sapphire (alumina), Ga_Al–Ga_Al, charge +1, spin 1/2, about C1 symmetry, nucleus: Al with 6 O at 1.84 to 1.96 Å, 1.91 Å from the atom with the most spin | DD-PBE0 on HSE06 geometries | quadrupole coupling eQVzz/h of ²⁷Al: -2.75 MHz | net spin on the atom (in its Voronoi cell): -0.005 electrons
H-terminated Si(100)-(2×1) with one H per dimer atom, reaction Si-H* + SiH2(NHtBu)2 → Si-NHtBu* + SiH3(NHtBu) (ligand's swap with surface hydrogen), 1.18 nm² cell | HSE06-D3(BJ)//r²SCAN+rVV10 with a ωB97M-V cluster correction (remark: not checked against measurements) | activation barrier (from the adsorbed state): 1.53 eV | transition-state energy (relative to the separated reactants): 0.86 eV | reverse barrier (from the adsorbed products): 1.30 eV | overall barrier (largest rise from any state to a later one, desorption included): 1.53 eV
amorphous indium zinc oxide with an atomic In:Zn ratio of 1:2, O atom (bonded to 1 In and 3 Zn at 1.91 to 2.26 Å), defect-free, quenched sample 5 | LAK on r²SCAN geometries (remark: such values missed their lab check; a learned potential made the glass) | quadrupole coupling C_Q of ¹⁷O: -1.41 MHz
amorphous In-Ga oxide (In:Ga = 1:5), Ga atom (bonded to 5 O; 3.05 Å from the defect) at interstitial H (charge -1; as H on metal; nearest metals Ga at 1.6 Å, In at 2.1 Å, Ga at 3.0 Å, Ga at 3.0 Å and Ga at 3.3 Å) | r2SCAN (remark: not checked against measurements; a learned potential made the glass; usually not the lowest form at this charge; without the cell's charged background, about 0.2 eV higher per unit of positive charge; with the core hole its sign may differ) | initial-state Ga 1s binding-energy shift (relative to its element's mean in the defect-free film): 0.06 eV | initial-state Ga 1s binding-energy shift (relative to the same atom without the defect): -0.08 eV
alpha-AlF3 (01-12), 5-fold coordinated site, reaction Al* + 3 F* + Htfac(g) → Al vacancy + AlF2(tfac)(g) + HF(g) (tfac = trifluoroacetylacetonate) at a top Al atom (originally bonded to 5 F), 1.92 nm² cell | r²SCAN+rVV10 (remark: this method missed its lab check on which materials etch) | overall reaction energy per atom removed: 4.66 eV
amorphous Ga-Zn oxide (Ga:Zn = 2:1), O atom (bonded to 2 Ga and 1 Zn; 2.53 Å from the defect) at an O vacancy holding one H (charge -1; as H on metal; the missing O was bonded to 2 Ga and 1 Zn; nearest metals Zn at 1.8 Å, Ga at 1.8 Å, Ga at 2.4 Å, Ga at 3.0 Å and Ga at 3.2 Å) | HSE06 on r²SCAN geometries (remark: such values missed their lab check; a learned potential made the glass; it may ionize in a larger cell; metals trap two of the electrons) | quadrupole coupling C_Q of ¹⁷O: 5.47 MHz
Ir(hfac)(CO)2* → Ir(hfac)(CO)* + CO* on Ir(111) with 7.4 Si atoms nm⁻² preadsorbed, 1.61 nm² cell, hfac: hexafluoroacetylacetonate | r²SCAN+rVV10//rev-vdW-DF2 (remark: the same calculation in rev-vdW-DF2 missed its lab check on clean surfaces' barriers; the surface itself rearranges; the barrier may be too high, as the path starts above the reactants' lowest state) | activation barrier from the adsorbed reactant: 1.86 eV
interstitial hydrogen near the interface between SiO2 and Si(110), 0.3 Å into the Si from interface 1, bonded to 1 Si at charge +1, bonded to 1 Si at charge -1 | r2SCAN (remark: one site in one model; one charge is only metastable; its rebonding leaves an atom further out short of a bond; the same calculation in HSE06 missed its lab check) | transition level above valence band of Si (+1/0): 0.98 eV